Simulation summary

When substitutional I on the Te site (next to 1 Cd, 1 Hg and 2 Mg) in CdHgMg2Te4 (space group #38) (1-in-16 replacement) is calculated with LDA (remark: doubtful: it includes the strain energy of another functional's geometry), the substitution energy is 0.30 eV.
We ran HSE on substitutional Sn on the In site in InPd2S3 (space group #164) (1-in-6 replacement) (remark: doubtful: the cells may differ in a second way, such as a distortion that only some of them made, so their differences needn't come from the stated change) and found that its substitution energy is 0.08 eV.
We ran r2SCAN+SOC on Hg substituting for Al (site 2 of 3) in GaAlP2 (space group C2) (1 in 9) (remark: doubtful: it includes the strain energy of another functional's geometry) and found that its substitution energy is 2.57 eV.
We ran r²SCAN on substitutional Zr on the Al site (site 1 of 2) in D022 niobium trialuminide (1-in-27 replacement) and found that its substitution energy is 0.98 eV.
When substitutional Ti on the Zr site in Hf3OZr (space group #166) (1-in-7 replacement) is calculated with GGA-PBEsol, the substitution energy is 0.18 eV.
We ran HSE on substitutional P on the N site (next to 2 Ga and 2 In) in AlGa2In3N6 (space group #3) (1-in-12 replacement) (remark: doubtful: it includes the strain energy of another functional's geometry) and found that its substitution energy is 1.38 eV.
We ran BEEF-vdW on Co substituting for Ir in La2Ir2Ni (space group C2/m) (1 in 12) (remark: doubtful: it includes the strain energy of another functional's geometry) and found that its substitution energy is 1.20 eV.
We ran r²SCAN on substitutional Al on the Sn site (site 5 of 5) in Rh3Sn5Y2 (space group #4) (1-in-20 replacement) and found that its substitution energy is 0.10 eV.
We ran LDA on substitutional K on the Rb site in AuCsPRb (space group #11) (1-in-8 replacement) (remark: doubtful: it includes the strain energy of another functional's geometry) and found that its substitution energy is 0.00 eV.
When substitutional N on the B site (9-fold site) in B2NbZr (space group #5) (1-in-14 replacement) is calculated with r2SCAN+SOC, the substitution energy is 1.01 eV.
We ran HSE on substitutional Hf on the Ca site in ordered Ba0.75Ca0.25 (space group #12) (1-in-8 replacement) and found that its substitution energy is 3.38 eV.
We ran r2SCAN+SOC on Ga substituting for Sb in La2Ni4SbAs3 (space group P-4m2) (1 in 4) (remark: doubtful: it includes the strain energy of another functional's geometry) and found that its substitution energy is -0.37 eV.